* extra Cu atom at an interstitial site near the amorphous Al$_2$O$_3$/amorphous InGaZnO$_4$ interface, on the a-InGaZnO$_4$ side, 1.2 Å from interface 1, bonds to O: 4 at charge +3, 3 at charge +1: HISS (remark: one site in one model; the glass itself may hold the carrier; not converged with the cell's size) defect level (+3/+2) above E$_V$ of a-InGaZnO$_4$ 0.10 eV
* amorphous In2O3, reaction In-O + CH3OH → In-OCH3 + H-O of one molecule with one In-O bond, lowest found in a search over such bonds: r2SCAN on r2SCAN+rVV10 geometries (remark: the same calculation in r2SCAN+rVV10 missed its lab check on reaction energies; a learned potential made the glass; the search is unsure in glasses with a metal; the attacked bond doesn't fully break) product-state energy with the free molecule plus empty glass as the zero of energy (negative = more stable) 0.93 eV
* (001) MgO/ZnO superlattice in the rock-salt structure, cation planes alternating 2 then 1, stress-free, I4/mmm, a ≤ b in pseudocubic axes, single domain at 0 K, constant-strain (clamped): GGA-PBEsol (remark: not checked against measurements; r2SCAN+rVV10 misses the rise in permittivity seen in real (Be,Mg)O films) average static dielectric constant 13.9, out-of-plane static relative permittivity 13.3, static κ along the a axis 14.2, static dielectric tensor component ε$_{bb}$ 14.2, static ε$_r$ along c 13.3
* extra Ti atom in OSG (SiCOH) with a methyl group on every Si, total charge +1, E$_F$ halfway between the band edges, sample mean over cells with the metal at each cell's lowest-energy site: r²SCAN (remark: not checked against measurements; the glass is a bond-switching model) solution energy with bulk titanium as the reference state 1.67 eV, E$_{sol}$ (ref. free Ti atom) -2.97 eV